Calculated properties

| Formula | Space group | System | Theory | Remark | Result |
|---|---|---|---|---|---|
| L12-ordered Au$_3$Cu | - | substitutional antimony on the gold site, sublattice concentration 1/24 | r2SCAN | - | substitution energy E$_{sub}$ 0.73 eV |
| Ga$_2$Te$_5$ (digallium pentatelluride) | #87 | (101) surface, 5.1 Å slab | r2SCAN | - | ionisation energy 5.51 eV |
| SrV3O8 | C2/m | - | r2SCAN | - | cell volume per atom 14.1 Å³/atom |
| barium thallium antimonide BaTlSb | #186 | (11$\bar{2}$0) surface, 9.7 Å slab | r²SCAN+SOC | - | conduction band minimum below the vacuum level 2.62 eV |
| intermetallic MoPtNi$_2$ | #139 | (100) surface, 7.5 Å slab | mBEEF | - | D(E) averaged from about 0.2 eV below to about 0.2 eV above E$_F$ 0.864 states/eV per atom |
| cobalt rhodium selenide CoRh$_2$Se$_4$ | #227 | - | r2SCAN | - | mass density 7.465 g/cc; mean NN distance 2.317 Å; length of lattice vector a 10.11 Å; Se–neighbour distance averaged over the 4 closest atoms 2.433 Å |
| Ba5Ga5Si | P-6m2 | - | HSE06 | doubtful | D(E) averaged from about 0.4 eV below to about 0.4 eV above E$_F$ 0.265 states/eV per atom |
| Mo5Ag | C2/m | (100) surface, 7.7 Å film | LDA | - | vacuum work function 4.39 eV |
| La4Te7 | Cmm2 | I substituting for Te (5-fold site), 1 in 21 | r2SCAN | - | length of lattice vector a 9.080 Å; unit-cell parameter b 9.081 Å; cell length c 9.162 Å; mean dopant–neighbour distance over the 5 closest atoms 3.435 Å; volumetric strain based on volume per atom 0.532 % |
| intermetallic Fe$_3$CoPtNi$_3$ | #69 | substitutional copper on the nickel site (site 1 of 3), dopant: Cu, 16.7% | PBEsol | - | D(E) averaged from about 0.4 eV below to about 0.4 eV above E$_F$ 0.923 states/eV per atom; degree of spin polarisation around E$_F$ -40.71 %; maximum local spin moment 2.775 Bohr magnetons |
| YMn2Ga4 | I4/mmm, no. 139 | - | PET-OMat-S (machine-learned potential) | without LO-TO splitting | highest-frequency Γ mode without LO–TO splitting 238 cm^-1 |
| intermetallic MgHfBi | #129 | (100) surface, 4.3 Å slab | PBEsol | - | γ$_{surf}$ 1.21 J m-2 |
| intermetallic Sr$_2$Pt$_4$CuAl$_3$ | #115 | substitutional gallium on the aluminum site (4-fold site), sublattice concentration 1/12 | r²SCAN+rVV10+SOC | doubtful: it includes the strain energy of another functional's geometry | substitution energy E$_{sub}$ 0.18 eV |
| In7AlAs8 | R3m | neutral As vacancy (site 7 of 8), 48-atom cell | r2SCAN | - | average outward movement of the atoms coordinating the defect site -0.326 Å; greatest distance moved by any host atom 0.388 Å |
| silver mercury thallium sulfide AgHg$_2$TlS$_4$ | #121 | substitutional lead on the silver site, sublattice concentration 1/4 | r2SCAN | - | length of lattice vector a 6.014 Å; cell length c 11.84 Å; mean dopant–neighbour distance over the 4 closest atoms 2.829 Å; volumetric strain based on volume per atom 3.441 % |
| ordered GaP$_{0.5}$Sb$_{0.5}$ | #8 | - | MACE-MPA-0+D3(BJ) (machine-learned potential) | - | cell volume per atom 24.0 Å³/atom |
| Nb2W2Mo3 | C2/m | - | r2SCAN | - | cell volume per atom 16.3 Å³/atom |
| intermetallic Mg$_2$NbPd$_3$ | #123 | (110) surface, 6.2 Å slab | LDA | - | D(E) averaged from about 0.2 eV below to about 0.2 eV above E$_F$ 0.578 states/eV per atom |
| Sn4Si4C5Ge3 | P1 | Al substituting for Si (site 2 of 4), 1 in 8 | r2SCAN | - | length of lattice vector a 3.557 Å; unit-cell parameter b 6.462 Å; cell length c 12.20 Å; mean dopant–neighbour distance over the 2 closest atoms 2.001 Å; volumetric strain based on volume per atom 0.188 % |
| tantalum niobium nitride TaNbN | #164 | - | mBEEF | - | D(E) averaged from about 0.2 eV below to about 0.2 eV above E$_F$ 0.432 states/eV per atom |
| intermetallic Y$_3$Cu$_2$ | #65 | (100) surface, 8.9 Å slab | PBEsol | - | D(E) averaged from about 0.2 eV below to about 0.2 eV above E$_F$ 1.232 states/eV per atom |
| SrSiO3 | Pm-3m | Rh substituting for Sr, 1 in 8 | HSE06 | - | length of lattice vector a 3.638 Å; mean dopant–neighbour distance over the 12 closest atoms 2.553 Å; volumetric strain based on volume per atom -0.875 % |
| CaZr4Zn5 | P4/mmm | (101) surface, 9.9 Å film | r2SCAN | - | γ$_{surf}$ 1.71 J m-2 |
| HfTiCu | P4/mmm | (110) surface, 8.6 Å film | HSE06 | doubtful: it includes the strain energy of another functional's geometry | γ$_{surf}$ 2.07 J m-2 |
| CaCdMg$_2$Se$_3$Te | #71 | - | HSE06 | - | computed band gap E$_g$ 1.53 eV |
| manganese rhodium boride Mn$_2$Rh$_6$B | #225 | neutral native boron interstitial, calculated in a cell of 36 atoms | HISS | doubtful | net magnetic moment of the simulation cell (spin only) 37.41 Bohr magnetons |
| lithium iron tin oxide LiFeSn$_2$O$_6$ | #146 | - | LDA+U | - | harmonic mean of the directional hole effective masses 1.833 m_0; maximum local spin moment 4.143 Bohr magnetons |
| ZnV2O6 | Amm2 | - | r2SCAN | - | Debye characteristic temperature from elastic data 307.3 K |
| cubic Laves phase Mg$_2$Th | - | substitutional lanthanum on the thorium site, sublattice concentration 1/8 | r2SCAN | - | D(E) averaged from about 0.4 eV below to about 0.4 eV above E$_F$ 0.911 states/eV per atom |
| intermetallic IrCo$_5$ | #189 | (10$\bar{1}$0) surface, 7.5 Å slab | HSE06 | - | D(E) averaged from about 0.2 eV below to about 0.2 eV above E$_F$ 0.274 states/eV per atom; degree of spin polarisation around E$_F$ -22.82 %; maximum local spin moment 2.180 Bohr magnetons |
| CoNiSi | Pnma | (110) surface, 5.9 Å film | r2SCAN | - | net magnetic moment μ 0.50 μB/atom |
| intermetallic Fe$_3$PtNi$_8$ | #10 | neutral iron-on-nickel antisite (site 4 of 5), calculated in a cell of 24 atoms | PBEsol | - | average outward movement of the atoms coordinating the defect site 0.004 Å; greatest distance moved by any host atom 0.011 Å |